Na14Cd2O9 [P-3], holes | r2SCAN + spin-orbit coupling (remark: The holes are so heavy that they may hop rather than move in bands, which the calculation assumes) | thermopower S with 1e+18 carriers/cm³ at 300 K: 846 μV K⁻¹ | thermopower S with 1e+19 carriers/cm³ at 300 K: 647 μV K⁻¹ | thermopower S with 1e+20 carriers/cm³ at 300 K: 449 μV K⁻¹ | thermopower S with 1e+21 carriers/cm³ at 300 K: 252 μV K⁻¹
Mg4Te3S [Pmn2_1] | r2SCAN+rVV10 and r2SCAN (remark: signs depend on the cell's orientation) | piezo constant e15: 0.13 C/m2 | piezo constant e24: 0.13 C/m2 | piezo constant e31: 0.16 C/m2 | piezo constant e32: 0.16 C/m2 | piezo constant e33: -0.36 C/m2
Ba2Bi2O2Se3 [C2/m] | HSE06 + spin-orbit coupling | undoped Seebeck coefficient at 900 K: 14 μV K⁻¹
Fe2SeS [P4mm] | r2SCAN+rVV10 (remark: may be too low, without LO-TO splitting) | maximum phonon frequency: 346 cm⁻¹
SnB4S7 [Pmn2_1] | DFT-r2SCAN | rms vibrational amplitude of S in the a direction at 298 K: 0.074 Å | rms displacement u_rms of S along [010] at T = 298 K: 0.077 Å | 298 K rms displacement ⟨u_c²⟩^(1/2) of sulfur atoms: 0.074 Å
Cd5ZnO6 [C2/m] | r2SCAN + spin-orbit coupling (remark: The undoped crystal's own electrons and holes change the coefficient by 10 μV/K or more up to 10¹⁹ per cm³ at 300 K, up to 10²⁰ at 600 K and up to 10²⁰ at 900 K, and the second set's often at heavier doping and lower temperature too. Those values, of which some even have their sign reversed, hang on the gap, and on giving electrons and holes the same relaxation time. r2SCAN usually makes a gap too narrow. HSE06 gives these bands a gap of 1.02 eV) | intrinsic carrier density at 300 K: 4.7e+17 per cm³ | intrinsic carrier density at 600 K: 8.2e+18 per cm³ | intrinsic carrier density at 900 K: 2.6e+19 per cm³
CaSiTeO6 [P312] | DFT-r2SCAN | electron Fröhlich coupling constant: 2.11 | polaronic binding energy of a conduction electron: 160 meV | electron polaron effective mass: 0.87 m_e | average LO phonon energy: 74 meV
MoSeS [P-6m2], electrons | r2SCAN + spin-orbit coupling (remark: The undoped crystal's own electrons and holes change the coefficient by 10 μV/K or more up to 10¹⁸ per cm³ at 600 K and up to 10¹⁹ at 900 K, and the second set's often at heavier doping and lower temperature too. Those values hang on the gap, and on giving electrons and holes the same relaxation time. r2SCAN usually makes a gap too narrow. HSE06 gives these bands a gap of 0.97 eV) | thermopower S with 1e+18 carriers/cm³ at 900 K: -138 μV K⁻¹ | thermopower S with 1e+19 carriers/cm³ at 900 K: -369 μV K⁻¹ | thermopower S with 1e+20 carriers/cm³ at 900 K: -243 μV K⁻¹ | thermopower S with 1e+21 carriers/cm³ at 900 K: -88 μV K⁻¹
CrSb3(PO4)6 [R3] | r2SCAN+U | rms atomic displacement of chromium per Cartesian direction at 298 K: 0.065 Å | rms atomic displacement of antimony per Cartesian direction at 298 K: 0.060 Å | rms atomic displacement of phosphorus per Cartesian direction at 298 K: 0.066 Å | rms atomic displacement of oxygen per Cartesian direction at 298 K: 0.099 Å
Al2SbAs [I-42d], at a temperature of 600 K | r2SCAN+rVV10 | frequency at 50% cumulative lattice thermal conductivity: 52 cm⁻¹ | frequency at 90% cumulative lattice thermal conductivity: 106 cm⁻¹
Rb3MgH5 [I4/mcm] | DFT-r2SCAN | maximum phonon frequency: 1372 cm⁻¹ | first moment of the normalized phonon density of states: 440 cm⁻¹ | Debye temp. (from avg. phonon frequency): 844 K | largest phonon DOS gap: 479 cm⁻¹ | zero-point energy: 81.9 meV/atom | c_v at 298 K: 0.546 J/(g K)
SrNiGe2 [Cmcm] | DFT-r2SCAN (remark: without LO-TO splitting) | highest Γ-point phonon frequency: 243 cm⁻¹
YVO3 [C2/c] | r2SCAN+U | shortest V–O distance: 1.94 Å | shortest Y–O distance: 2.23 Å
CuNiF4 [P2_1/c] | r2SCAN+U | mean atomic volume: 11.2 A^3/atom
KTe3O6F [R-3], at a temperature of 300 K | DFT-r2SCAN | frequency ω at which the normalized cumulative κ_L of 100 nm grains reaches 50%: 40 cm⁻¹ | frequency ω at which the normalized cumulative κ_L of 100 nm grains reaches 90%: 224 cm⁻¹
Cu6TaNbS8 [P-4m2] | DFT-r2SCAN | electron Fröhlich coupling constant: 0.151 | polaronic binding energy of a conduction electron: 7.5 meV | electron polaron effective mass: 1.3 m_e | valence-band Fröhlich constant: 0.129 | binding energy E_pol of a hole polaron: 6.4 meV | m* (hole polaron): 0.97 m_e